We ran r²SCAN+rVV10 on amorphous In66Zn16Ga11Sn7 oxide (remark: a learned potential made the glass) and found that its density ρ is 6.560 g cm⁻³, its Young's modulus of elasticity is 114 GPa, its average cation CN is 5.32, its average nearest-neighbor bond length is 2.106 Å and its per-atom formation energy is -1.77 eV per atom.
We ran DFT (r2SCAN) on amorphous Co47Fe33B20 (remark: a learned potential made the glass) and found that its density ρ is 7.926 g cm⁻³, its mean number of nearest neighbours is 12.3, its average nearest-neighbor bond length is 2.432 Å and its per-atom formation energy is 0.00474 eV per atom.